Computed values

## Ru3RhCo3 (R3m)
MACE-MPA-0 (machine-learned potential) results
bulk modulus: 254 GPa

## C6Br6 (P21/c), on the lattice of C6Cl6
r2SCAN+D3(BJ) results
bulk modulus: 36 GPa

## Ti2V2C3N (R-3m)
PET-MAD-S 1.6 (machine-learned potential) results
bulk modulus: 244 GPa

## NaBaSnNbO₆ (F4̄3m, no. 216)
GGA-PBEsol results
bulk modulus: 169 GPa

## SrClI (C2/m, no. 12)
PBEsol+D3(BJ) results
bulk modulus: 26 GPa

## NiRhPdGa (F4̄3m, no. 216)
GGA-PBEsol results
bulk modulus: 211 GPa

## In₆AlAs₅Sb₂ (R3m, no. 160)
PET-OMAD-S (machine-learned potential) results
bulk modulus: 50 GPa

## HfMnIr₂ (Fm3̄m, no. 225)
HSE results
bulk modulus: 218 GPa

## cubic perovskite BaMoO3 (Pm-3m)
PET-MAD-S 1.6 (machine-learned potential) results
bulk modulus: 166 GPa

## Ti₂Fe₇ (Fmmm, no. 69)
EAM (force field) results
bulk modulus: 167 GPa

## CaMg₅As₄ (P3̄m1, no. 164)
GGA-PBEsol results
bulk modulus: 55 GPa

## Ti₅WCo₄ (P4/mmm, no. 123)
GGA-PBEsol results
bulk modulus: 195 GPa

## ZrPt₄Se₈Te₂ (P3m1, no. 156), lattice fixed to that of VPt₄Se₈Te₂
r2SCAN+D3(BJ) results
bulk modulus: 55 GPa

## NbBi6O12 (R-3)
SevenNet-l3i5 (machine-learned potential) results
bulk modulus: 86 GPa

## CaAuGa₆ (P4/mmm, no. 123)
MACE-MPA-0 (machine-learned potential) results
bulk modulus: 54 GPa

## fcc Ar
DFT-LDA results
bulk modulus: 7 GPa
experiment: bulk modulus 2.7 GPa (fcc, low temperature)

## Hf₂TiS₆ (P3̄1m, no. 162)
rev-vdW-DF2 results
bulk modulus: 40 GPa

## TeAsI (C2/m, no. 12)
r2SCAN+D3(BJ) results
bulk modulus: 22 GPa

## Rh₇Zn (Fm3̄m, no. 225)
GGA-PBEsol results
bulk modulus: 271 GPa

## ZnSiO₃ (Amm2, no. 38), lattice fixed to that of ZnGeO₃
SOGGA results
bulk modulus: 64 GPa
experiment: unstrained ZnSiO3 (ilmenite): bulk modulus 216 GPa (K' assumed 4, static compression XRD)

## Ba₄SbAsBr₂ (I4̄m2, no. 119)
GGA-PBEsol results
bulk modulus: 27 GPa

## BaCu₂Si (R3m, no. 160)
MACE-MPA-0 (machine-learned potential) results
bulk modulus: 47 GPa

## La2PdNiPb2 (P-6m2)
PET-OMat-S (machine-learned potential) results
bulk modulus: 65 GPa

## Ti₆IrS₂ (P6̄2m, no. 189)
PET-OMat-S (machine-learned potential) results
bulk modulus: 143 GPa